trigonal Bi2Mg2Yb [P-3m1, no. 164] by r²SCAN+rVV10 => shear modulus 27 GPa, Young's modulus 68 GPa
tetragonal PbSiO4 [I-4, no. 82] by r2SCAN => shear modulus 8 GPa, Young's modulus 20 GPa
triclinic Ga4Y4O11 [P1, no. 1] by r2SCAN => shear modulus 73 GPa, Young's modulus 185 GPa
rhombohedral Na5Ge2 [R-3m, no. 166] by r²SCAN+rVV10 => shear modulus 13 GPa, Young's modulus 32 GPa